Simulation summary

the gas-phase reaction ZnCl(acac) → Zn(acac) + Cl, acac: acetylacetonato / ωB97M-V//PBE0-D3(BJ) / bond dissociation enthalpy (BDE) at 298 K: 451.1 kJ mol⁻¹ / free energy change ΔG for the reaction at 298 K, 1 bar: 411 kJ mol⁻¹ / free energy change ΔG for the reaction at 500 K, 1 bar: 382 kJ mol⁻¹ / free energy change ΔG for the reaction at 700 K, 1 bar: 353 kJ mol⁻¹
SiH2(NHtBu)2 adsorbed on bare Mo(110), coverage 0.65 per nm², intact / r2SCAN+rVV10 (remark: at best metastable, as a reacted form is lower in r2SCAN+rVV10) / surface distortion energy: 0.32 eV / adsorbate distortion energy: 2.19 eV / interaction energy of the deformed adsorbate and surface: -6.28 eV / nonlocal dispersion component of E$_{ads}$: -1.01 eV
the gas-phase reaction InMe2Et → InHMe2 + C2H4 / ωB97M-V//PBE0-D3(BJ) (remark: not checked against measurements) / heat of reaction at 298 K (ΔH, negative if exothermic): 97.1 kJ mol⁻¹ / free energy change ΔG for the reaction at 298 K, 1 bar: 59 kJ mol⁻¹ / free energy change ΔG for the reaction at 500 K, 1 bar: 31 kJ mol⁻¹ / free energy change ΔG for the reaction at 700 K, 1 bar: 3 kJ mol⁻¹
hexagonal gallium mononitride, Hg on the Ga site, total magnetic moment 2 μB for q = +1 and 1 μB for q = 0 / r²SCAN (remark: one charge would lose its carrier to a band) / total mass-weighted distortion ΔQ (+1/0): 1.13 amu^½ Å / ΔR$_{max}$ between charge states +1 and 0: 0.06 angstrom
Sb4 cluster on freestanding monolayer MoS$_{2}$ with one in 16 top S atoms missing, lowest-energy structure found, unreacted with the surface / r2SCAN+rVV10 (remark: this method missed its lab check) / energy released per atom on forming the adsorbed cluster from free gas-phase atoms (positive if exothermic): 2.60 eV
gas-phase reaction Si(CH3)3(NHSi(CH3)3) + Si(OH)3(Si(OH)3) → Si(CH3)3(Si(OH)3) + Si(CH3)3(NHSi(OH)3), second reactant: a molecular model of an oxygen vacancy, which is an Si-Si bond; surface modeled: silica / PBE0-D3(BJ)//ωB97X-D3(BJ) (remark: not checked against measurements) / heat of reaction ΔH at 298 K: -18.7 kJ mol⁻¹
gaseous GaF3(py), name: trifluoro(pyridine)gallium / binary-encounter-Bethe (BEB) theory on Hartree-Fock orbitals with an ωB97M-V threshold (remark: not checked against measurements) / k$_{ion}$ (Maxwellian electrons, k$_{BT}$ = 2 eV): 1.1e-16 m³/s / k$_{ion}$ (Maxwellian electrons, k$_{BT}$ = 3 eV): 1.3e-15 m³/s / k$_{ion}$ (Maxwellian electrons, k$_{BT}$ = 5 eV): 1.1e-14 m³/s / k$_{ion}$ (Maxwellian electrons, k$_{BT}$ = 10 eV): 7.5e-14 m³/s
zinc telluride (F$\bar{4}$3m, #216), aluminum on a zinc site at a coherent twin boundary (CTB) on (111), rotation twin, q = +1 / HSE06 on r2SCAN geometries (remark: not checked against measurements) / dopant segregation energy at the site closest to the fault plane, taken from the side of the polar fault with the lower dopant energy, negative values meaning segregation is favored: 0.002 eV / dopant segregation energy at the most favorable site near the fault, taken from the side of the polar fault with the lower dopant energy, negative values meaning segregation is favored: -0.002 eV
interstitial H near the interfaces of the Si(001)/SiO$_{2}$/ZrO$_{2}$ stack, 1.0 Å into the Si from interface 1, the upper (001) face of Si against SiO2, bonded to 2 Si at charge +1, bonded to 1 Zr at charge -1 / r²SCAN (remark: one site in one model; shallow levels aren't counted; its depth differs with its charge) / stable defect charge state q from VBM to CBM of Si: -1 e
GeH$_{3}$ + CH$_{4}$ abstraction channel of the gas-phase GeH$_{4}$ + CH$_{3}$ reaction / ωB97M-V//ωB97X-D3(BJ) (remark: this method missed its lab check on activation energies) / activation enthalpy ΔH‡ at 298 K for the doublet pathway from isolated reactants: 20.2 kJ mol⁻¹
the gas-phase dissociation InMe(NH2)2 → InMe(NH2) + NH2 / CCSD(T)//ωB97X-D3(BJ) (remark: not checked against measurements) / dissociation energy at 0 K: 3.18 eV
4H polytype of SiC (P6₃mc) in which aluminum occupies 0.781% of the silicon sites (3.8×10²⁰ dopants per cm³), neutral impurity under periodic boundary conditions, hexagonal-layer site surrounded by 4 C, site-symmetry group 3m, cell held at the undoped r2SCAN lattice, without spin-orbit coupling / r²SCAN (remark: not checked against measurements; another form is close in energy, and other methods may prefer it) / free-hole count per dopant: 1
aqueous cleavage of the Si-O bond of Si(OH)-O at a corner of the cube Si8O12, whose other corners bear H (a cluster model of SiO2) by F⁻, microsolvated by 3 extra waters, 1 mol/L etchant, associative route / B3LYP-D4/C-PCM (remark: this method missed its lab check; B3LYP-D4 and ωB97M-V disagree, so the saddle may be misplaced) / G(top) − G(bottom) at 25 °C for the two points that set the ωB97M-V barrier: 91.3 kJ mol⁻¹
amorphous InGaZnO_x (In/Ga/Zn molar ratio 3/1/2), Ga atom (bonded to 5 O at 1.81 to 2.11 Å), quenched structure 2, no defects / HSE06 on r2SCAN geometries (remark: such values missed their lab check; a learned potential made the glass) / ⁷¹Ga NMR quadrupolar coupling parameter C_Q: -25.1 MHz
gas-phase dissociation InMe(OEt)⁻ → InMe + OEt⁻ / ωB97M-V//ωB97X-D3(BJ) (remark: not checked against measurements) / ΔE of dissociation at 0 K: 1.99 eV
the reaction AlH(CH3)2* → AlH(CH3)* + CH3* on Al-terminated RuAl(100) precovered with 22.3 Ru per nm², 1.07 nm² cell / harmonic transition-state theory on rev-vdW-DF2 (remark: this method missed its lab check on clean surfaces' barriers; the barrier may be far too high, as the path may not begin at the reactant's lowest pose; the program warned about an electronic state; the layer is metastable; may be too fast, as any rise to the separated fragments isn't counted; further bonds break past the saddle) / log10 of the reactive sticking coefficient at 300 °C: 0.0
gaseous CH2(SiMe3)2, name: bis(trimethylsilyl)methane / ωB97M-V//ωB97X-D3(BJ) / vertical IE: 9.63 eV / IP_ad: 8.73 eV
elemental silicon (Fd$\bar{3}$m, #227), 30° Shockley partial dislocation with an Ta interstitial, Burgers vector 1/6⟨112⟩, line along ⟨110⟩, glide plane (111), core structure: glide set, with its core atoms paired along the line, one defect per 15.4 Å of line / HSE06 on r2SCAN geometries (remark: not checked against measurements) / ε(0/-1) − E$_{VBM}$ in the bulk: 0.98 eV
reaction CH3Cl* → CH3* + Cl* on Si-terminated ZrSi2(021) (axes c < a < b) / optB88-vdW//rev-vdW-DF2 (remark: not checked against measurements) / ΔE of reaction with adsorbates at infinite separation: -2.37 eV
a-HfO$_{2}$ with 6.7 F/nm², etch step *HfF4 + *O + HF(g) + HF(g) → *HfF4-F + *O-H + HF(g) (HF splitting its H-F bond over HfF4 and O, with a second HF as the proton's relay), initial bond lengths at one Hf site: Hf–O 1.96, 2.03, 2.03 Å, Hf–F 2.16, 2.18, 2.25, 2.43 Å, cell area 1.19 nm² / RPBE//r2SCAN+rVV10 (remark: not checked against measurements; one patch of a glass that a learned potential made; one site of one small amorphous model; other bonds change too; the product isn't quite the equation's; the surface is metastable, as it has a lower form) / ΔE$_{rxn}$ (separated reactants → separated products): -0.81 eV / ΔE$_{rxn}$ (separated reactants → adsorbed products, before desorption): -0.82 eV / E$_{des}$(product): 0.02 eV
non-crystalline W$_{54}$Si$_{36}$N$_{10}$, prepared by melt quenching, static atoms / r2SCAN + Kubo-Greenwood on PBEsol geometries (remark: this method missed its lab check on glasses; a learned potential made the glass) / residual electrical resistivity ρ$_{res}$: 205 μΩ-cm
splitting of a free BO(OH) molecule into neutral B(OH) and O fragments / ωB97M-V//ωB97X-D3(BJ) (remark: not checked against measurements) / dissociation energy at 0 K: 7.63 eV
Sn in place of one Co atom 3.8 Å below the Co/Si-terminated CoSi2(110) surface / rev-vdW-DF2 (remark: this method missed its lab check on pure metals) / substitution energy (Sn taken from solid α-Sn, Co returned to ferromagnetic solid Co): 3.83 eV
pristine Rh(111), reacted BCl3 (split into BCl2 (on Rh) and Cl (on Rh)), adsorbed at a surface density of 1.01 × 10¹⁴ per cm² / r2SCAN on r2SCAN+rVV10 geometries (remark: other products may be lower) / Φ_(surface+adsorbate): 5.11 eV
the gas-phase dissociative ionization e⁻ + RhF2(NH2) → RhF(NH2)⁺ + F + 2 e⁻ / ωB97M-V//ωB97X-D3(BJ) (remark: not checked against measurements; a ground state's spin is unsure) / thermochemical threshold at 0 K: 12.57 eV
zinc monoxide (P6$_{3}$mc, #186), Co substituting for Zn at the I1 intrinsic stacking fault on (0001), q = 0 / r²SCAN / μ(Co) at the nearest site to the fault plane: 2.61 μB / m_Co away from the fault (bulk-like site): 2.61 μB
α-quartz SiO2 (P3221), Cu on Si's site, net spin 4 μB at charge +1 and 3 μB at charge 0 / r²SCAN (remark: the same atoms are lower as another defect; one charge would lose its carrier to a band; from an extrapolated curve; such barriers missed their lab check, and real ones can be far lower) / classical activation energy for hole capture at charge 0, from the CC diagram: 0.16 eV / activation barrier for capture of a hole at charge 0, Marcus model: 0.17 eV
amorphous WO3 with 4.1 OH per nm² (a model of tungsten's native oxide), tricarbonyl(trimethylenemethane)ruthenium adsorbed on a full inhibitor layer of butylphosphonic acid (bound by BuPO3H2 + OH* → PC4H10O3* + H2O; 1.4 per nm²), 1.46 nm² cell / r2SCAN+rVV10 (remark: one patch of a glass that a learned potential made) / d(O_ads–W_surf), shortest: 3.61 angstrom / vertical distance of the precursor's Ru above the undisturbed layer's highest heavy atom: 0.1 angstrom / total Bader charge of the adsorbed molecule: 0.00 e
amorphous InGaZnO$_{4}$ with a low mass density of 5.53 g cm⁻³, In atom (neighbours O at 2.09, 2.14, 2.17, 2.19, 2.22 and 2.50 Å; nearest metal Zn at 2.96 Å; 4.31 Å from the defect) at an O vacancy holding one H (charge 0; as H on metal; the missing O was bonded to 3 In and 1 Ga; nearest metals Ga at 1.9 Å, In at 2.3 Å, In at 2.5 Å, In at 2.8 Å and In at 2.9 Å) / LAK on r2SCAN geometries (remark: a learned potential made the glass; this form is never the stable one in HSE06) / N$_{s}$↑ − N$_{s}$↓ in the atom's PAW sphere: 0.001 electrons / p-projected spin density integrated over the atomic PAW sphere: 0.001 electrons / d-orbital spin population in the atom's PAW sphere: 0.001 electrons
aqueous cleavage of the Si-O bond of Si(OH)2(O⁻)-OSiH3 (a cluster model of SiO2 in an alkali) by F⁻, microsolvated by 3 extra waters, 1 mol/L etchant, associative route / PBE0-D3(BJ)/SMD//B3LYP-D4 (remark: this method missed its lab check; continuum solvation is poor at so high a charge) / Gibbs energy of activation at 25 °C taken as the largest increase from the reactants or any preceding minimum: 60.3 kJ mol⁻¹ / log10 of the per-bond transition state theory rate in s⁻¹ at 25 °C in 1 M etchant: 2.2
β-gallium sesquioxide (C2/m, #12), C on the O site, O site, CN = 3 (Ga), d$_{avg}$ = 1.87 Å, M = 1 μB (q = +5), 0 μB (q = +4) / DD-r2SCAN + one-dimensional multiphonon theory with HSE06 coupling (remark: it has rearranged away from the named sites; the same atoms are lower as another defect; an unsure charge correction; one vibration describes it poorly; other routes probably dominate; depends on where the coupling is taken; such values missed their lab check badly, and real capture can be far faster) / direct nonradiative multiphonon electron capture cross section at T = 300 K, initial charge state +5: 3.7e-23 cm²
gas-phase reaction ZrH4 + NH3 → ZrH3(NH2) + H2 / transition-state theory on r2SCAN-D4//PBE0-D3(BJ) (remark: not checked against measurements; the reactants first form a complex; the barrier from the reactants' complex may be much higher; at the collision or kT/h limit) / log10 k$_{eff}$ (s⁻¹) per molecule at 100 Pa co-reactant pressure and 200 °C: 7.0 / log10 k$_{eff}$ (s⁻¹) per molecule at 100 Pa co-reactant pressure and 300 °C: 7.0 / log10 k$_{eff}$ (s⁻¹) per molecule at 100 Pa co-reactant pressure and 400 °C: 6.9